First-principles data

A freestanding [2-1-10]-oriented nanowire, 0.45 nm in diameter, of Re (P63/mmc) (3 atoms per unit cell) was studied in r2SCAN meta-GGA (remark: magnetic here, unlike the bulk, perhaps spuriously; functionals differ widely on its moments; another spin state competes), where its density of states at the Fermi level equals 0.944 states/(eV atom).

Randomly placed Zn atoms on Al sites in NiAl (Pm-3m) (6.1 per 100 lattice sites, or 12% of the Al sites) was studied in r²SCAN on PBEsol geometries, where its density of states at the Fermi level equals 0.43 states/(eV atom).

A free-standing (010) nanofilm (thickness 0.52 nm) of PdSi (Pnma) (3-atomic-layer-thick film) was studied in r2SCAN meta-GGA, where its density of states at the Fermi level equals 0.333 states/(eV atom).

A free-standing (100) nanofilm (thickness 4.88 nm) of PtAl (P213) (40 atomic planes, top and bottom Al/Pt-terminated and truncated 0.92 Å above the next Al/Pt plane) was studied in r2SCAN meta-GGA, where its density of states at the Fermi level equals 0.122 states/(eV atom).